formula, symmetry, system, functional, result
AlCuAsCl, "R3m, #160", -1.2% biaxial strain in the (0001) plane, GGA-PBEsol, electron effective mass 0.19 m_e
BaZrAg2Pb2, P-62m, at 2 GPa, MACE-MPA-0+D3(BJ) (machine-learned potential), volume 24.7 Å³/atom